Li3Cl2I [I4/mmm], (100) surface, 11.6 Å film by LAK (remark: doubtful: it includes the strain energy of another functional's geometry) => surface energy σ 0.2 J/m²
Ti2NbRu3 [Cmmm] by MS2 => calculated energy gap 0.0 eV
InBr [Cmcm], 2D form, 2-layer stack by vdW-DF2 => electron affinity χ 3.1 eV
Al6N5P [P3m1], neutral H interstitial, 36-atom cell, from the pure elements by revPBE (remark: doubtful: it includes the strain energy of another functional's geometry) => ΔE_f 1.0 eV
CdMgTe2 [P-4m2] by DFT (PBEsol) => lattice parameter a 4.569 Å, lattice parameter c 6.431 Å, theoretical density 4.847 g/cm³, average nearest-neighbour interatomic distance 2.789 Å, average bond length from Mg to its 4 closest atoms 2.784 Å
GeSi5N8 [Pm], carbon-on-nitrogen substitution (site 7 of 8), 6.25% C doping by HSE06@PBE => calculated maximum gap around the Fermi energy 3.081 eV, calculated energy gap between occupied and unoccupied states 2.016 eV, net spin magnetic moment per cell 1 Bohr magnetons, maximum site-projected spin moment 0.224 Bohr magnetons
WMo5 [C2/m], (100) face, 15.4-Å-thick slab by SevenNet-0 (machine-learned potential) => surface energy σ 2.8 J/m²
HfSTe [P3m1], 2D form, 1L by optB86b-vdW => D(E) averaged from about 0.2 eV below to about 0.2 eV above E_F 0.222 states/eV per atom